Computed values

compound  space group  case  theory  remark  result
SiNbN2  I41/amd  -  PET-OMAD-S (machine-learned potential)  -  formation energy from the elements -0.6 eV atom⁻¹
ZrI₄ (zirconium tetraiodide)  P-43m  -2% biaxial strain in the (001) plane  LDA  -  calculated bandgap 2.1 eV
C1 Fe11 Tb1 Ti1  Imm2  -  PBE  4f levels left out  calculated lowest unoccupied minus highest occupied band energy on the Brillouin-zone sampling grid (can exceed the band gap, 0 if smaller than 0.1 eV) 0.00 eV
O4 Ti1 Zr1  Cmmm  -  r2SCAN  doubtful: it includes the strain energy of another functional's geometry  relative energy E_rel (reference: R-3m structure) -119.8 meV atom⁻¹